Calculated properties

When Hf replacing Sc in Co1 Sc1 Zn1 Zr1 in F-43m (1 in 8) is calculated with PBEsol+DMFT, the largest screened d-shell local moment in the paramagnetic phase is 0.540 Bohr magnetons and the max. d-shell μ_inst is 1.549 Bohr magnetons.